Simulation summary

r2SCAN with HSE06 band edges gives N on S's site in Cu6SnWS8 (space group F-43m) (site 16e at 0.88 0.88 0.88) an ε(0/1-) − Ev of 0.23 eV and an Ec − ε(0/1-) of 1.37 eV.
r2SCAN gives a (001) slab of Ba3Hf2O7 (barium hafnium oxide) (space group I4/mmm) (O termination above Ba, from the bulk band edges) an ionization potential (IP) of 3.99 eV.
r2SCAN gives a (001) slab of MnAl4 intermetallic (space group Cm) (Mn termination above 2 Al) a WF of 4.09 eV.
r2SCAN gives a random alloy of Co2Fe0.25Ti0.75Ga (space group Fm-3m) a ΔHf of -0.42 eV atom⁻¹.
r2SCAN gives Sc2AsSe (space group R-3m) an average volume per atom of 20.5 Å³/atom.
r2SCAN+rVV10 gives Tl2PuBrCl4 (space group R-3m) an average volume per atom of 30.5 Å³/atom.
r2SCAN predicts that a (100) slab of HoSe2 (holmium selenide) (space group P4/nmm) (HoSe2 termination above HoSe2) has a WF of 5.78 eV.
r2SCAN gives Mg migration by the interstitial mechanism in InP (zinc-blende, charge +2) an energy barrier for migration in three dimensions of 1.01 eV.